crystal & space group & case & theory & remark & κ$_{ph}$ at T = 200 K [W/m·K] & κ$_{ph}$ at T = 400 K [W/m·K] & κ$_{ph}$ at T = 600 K [W/m·K] \\
\hline
alpha-beryllium monoxide & - & Cr replacing Be (Cr$_{Be}$), q = -1, S = 5/2, n$_{def}$ = 1×10²⁰ cm⁻³, without phonon–carrier scattering, orientational average & PBEsol (partly with r2SCAN force constants) + T-matrix and Boltzmann transport & the same calculation in r2SCAN missed its lab check on dopants that give free carriers; the defect's scattering is probably a little low; leaves out scattering by the defect's spin or reorientation & 208 & 128 & 92.9 \\
C (carbon) & Fd$\bar{3}$m & C vacancy, 1×10²⁰ cm⁻³ of defects in the +2 charge state, neglecting phonon-carrier scattering & PBEsol (partly with r2SCAN force constants) + T-matrix and Boltzmann transport & the same calculation in r2SCAN missed its lab check on dopants that give free carriers; from a small supercell, whose images affect the defect strongly; a lower structure may have been missed; this charge state may not be the stable one & 1280 & 488 & 387 \\
AlN (aluminium nitride) & - & Mn replacing Al (Mn$_{Al}$), q = +2, S = 2/2, n$_{def}$ = 1×10²⁰ cm⁻³, without phonon–carrier scattering, orientational average & PBEsol (partly with r2SCAN force constants) + T-matrix and Boltzmann transport & the same calculation in r2SCAN missed its lab check on dopants that give free carriers; the defect's scattering is probably a little low; leaves out scattering by the defect's spin or reorientation & 272 & 129 & 87.6 \\
zinc-blende boron monophosphide & F$\bar{4}$3m & O replacing P (O$_{P}$), charge state q = 0, spin S = 1/2, defect density 1×10²⁰ cm⁻³ & HSE06 (partly with r2SCAN force constants) + T-matrix and Boltzmann transport & the same calculation in r2SCAN missed its lab check; leaves out scattering by the defect's spin or reorientation; from a small supercell, whose images affect the defect strongly & 415 & 197 & 138 \\
4H-SiC & P63mc & Pt on Si's site, 4H polytype, hexagonal (h) Si site, charge -1, 3 unpaired electrons, no free-carrier scattering, 1e20 defects/cm³, averaged over directions & PBEsol (partly with r2SCAN force constants) + T-matrix and Boltzmann transport & the same calculation in r2SCAN missed its lab check on dopants that give free carriers; the defect's scattering is probably a little low; leaves out scattering by the defect's spin or reorientation; from a small supercell, whose images affect the defect strongly & 166 & 105 & 78.6 \\
α-aluminum(III) oxide & R$\bar{3}$c & Hf replacing Al (Hf$_{Al}$), charge state 0, 1 unpaired electron, defect density 1e20 cm⁻³, isotropic average & PBEsol (partly with r2SCAN force constants) + T-matrix and Boltzmann transport & the same calculation in r2SCAN missed its lab check; leaves out scattering by the defect's spin or reorientation; may not be converged in the phonon mesh; the force constants are rough; sensitive to a small gap between the defect's levels & 38.3 & 19.1 & 13.2 \\
ZnInGaO$_4$ (IGZO) & R3m & N replacing O (N$_{O}$), ordered structure, O site coordinated by 3 Ga and 1 Zn, neutral charge state, 1 unpaired electron, defect concentration 1×10²⁰ cm⁻³, directionally averaged & PBEsol (partly with r2SCAN force constants) + T-matrix and Boltzmann transport & the same calculation in r2SCAN missed its lab check; leaves out scattering by the defect's spin or reorientation; the real, disordered material conducts heat much less well & 38.3 & 15.7 & 9.82 \\
c-boron nitride & - & H replacing N (H$_{N}$), defect charge +1, spin moment 1 μ$_B$, 1×10²⁰ defects per cm³, phonon-electron scattering not included & r2SCAN + T-matrix and Boltzmann transport & this method missed its lab check on dopants that give free carriers; the defect's scattering is probably a little low; leaves out scattering by the defect's spin or reorientation & 420 & 229 & 200 \\
zinc-blende Ge$_{0.5}$Si$_{0.5}$ & - & Re replacing Ge (Re$_{Ge}$), ordered model, q = -1, n$_{def}$ = 1×10²⁰ cm⁻³, without phonon-carrier scattering & r2SCAN + T-matrix and Boltzmann transport & this method missed its lab check on dopants that give free carriers; the real, disordered material conducts heat much less well & 65.2 & 39.6 & 30.0 \\
zinc-blende GaAs & F-43m & interstitial Zn, charge +2, no free-carrier scattering, 1e20 defects/cm³ & HSE06 (partly with r2SCAN force constants) + T-matrix and Boltzmann transport & the same calculation in r2SCAN missed its lab check on dopants that give free carriers; the defect's scattering is probably a little low & 36.4 & 20.8 & 14.7 \\
cubic aluminum monophosphide & - & O replacing P (O$_{P}$), defect charge +1, O in a relaxed off-site position, scattering by free carriers excluded, 1e20 defects per cm³ & HSE06 (partly with r2SCAN force constants) + T-matrix and Boltzmann transport & the same calculation in r2SCAN missed its lab check on dopants that give free carriers; the defect's scattering is probably a little low & 71.2 & 39.8 & 28.6 \\
Si (elemental silicon) & - & vanadium interstitial, defect conc. 1E20/cm3, q = +2, 3 unpaired e⁻, excl. free-carrier scattering & r2SCAN + T-matrix and Boltzmann transport & this method missed its lab check on dopants that give free carriers; leaves out scattering by the defect's spin or reorientation & 148 & 74.6 & 51.1 \\